First-principles data

r²SCAN gives Pd₅SbSe (space group P4/mmm, #123) an electronic density of states at the Fermi level N(EF) of 0.66 per eV per atom.
r²SCAN gives Ca₆CuAg₃ (space group P2₁/m, #11) an electronic density of states at the Fermi level N(EF) of 0.66 per eV per atom.
r²SCAN predicts that V6GeAs (space group Pm-3) has an electronic density of states at the Fermi level N(EF) of 0.98 per eV per atom.
r²SCAN predicts that ScFeNi₂C (space group P4/mmm, #123) has an electronic density of states at the Fermi level N(EF) of 0.51 per eV per atom.
r²SCAN+rVV10 gives In₃Te (space group Imm2, #44) an electronic density of states at the Fermi level N(EF) of 0.31 per eV per atom.
r²SCAN+rVV10 gives Tl₂CuAuSe₄ (space group I4̄, #82) an electronic density of states at the Fermi level N(EF) of 0.043 per eV per atom.
r²SCAN gives AgZr₄S₈ (space group F4̄3m, #216) an electronic density of states at the Fermi level N(EF) of 0.31 per eV per atom.
r²SCAN predicts that CrCoNi₁₄ (space group Amm2, #38) has an electronic density of states at the Fermi level N(EF) of 1.13 per eV per atom.
r²SCAN gives Zr₂PdPt₉ (space group P4/mmm, #123) an electronic density of states at the Fermi level N(EF) of 0.80 per eV per atom.
r²SCAN gives Mg₃Rh₃In (space group R3̄m, #166) an electronic density of states at the Fermi level N(EF) of 0.29 per eV per atom.
r²SCAN predicts that Fe₂Co₄AlSi (space group R3̄m, #166) has an electronic density of states at the Fermi level N(EF) of 0.16 per eV per atom.
r²SCAN+rVV10 predicts that SrCaN (space group P2₁/m, #11) has an electronic density of states at the Fermi level N(EF) of 0.27 per eV per atom.